Computed values

The (001) facet of FeB-type titanium monosilicide (9.9 Å slab) was studied in LDA (VWN), where its calculated energy band gap equals 0.00 eV. In experiments on bulk TiSi (Pnma), the band gap is 0 eV (metallic, no gap). Within DFT (PBE), the (001) facet of ordered Sn0.5Ge0.5O2 in P21/c, no. 14 (7.7 Å slab) is found to have a calculated energy band gap of 1.15 eV. The (11-20) facet of ordered InP0.4As0.2Sb0.4 in R3m, no. 160 (6.5 Å slab) was studied in DFT (PBEsol), where its calculated energy band gap equals 0.35 eV. The (11-20) surface of Na3LiS4 in P-6m2 (4.3 Å film) was studied in DFT (PBEsol), where its calculated energy band gap equals 1.62 eV.